First-principles data

hexagonal Dy₃Li₃Si₂Ge in P-62m
functional: MACE-MPA-0 (machine-learned potential)
c44: 59.85 GPa
Voigt-Reuss-Hill Poisson ratio ν_VRH: 0.192
vL (polycrystal): 4.471 km/s
vt (polycrystal): 2.761 km/s
Debye temperature from elastic constants: 333.5 K

rhombohedral double perovskite Ba₂BiTaO₆, under uniaxial strain of -2.4% in the [11-20] direction, other dimensions fixed
functional: DFT-PBEsol
remark: doubtful: the cells may differ in a second way, such as a distortion that only some of them made, so their differences needn't come from the stated change
CBM effective mass: 0.47 mₑ